r2SCAN predicts that AgMg2F7 (P-1) has a D_calc of 3.21 g/cc, an energy above the lowest-energy combination of other phases of 29 meV/atom and a cohesive energy Ec of 3.98 eV atom⁻¹. r²SCAN+D4 predicts that (SBr2)(POBr3) (P21/m) has a D_calc of 3.15 g/cc and an energy above the lowest-energy combination of other phases of 75 meV/atom.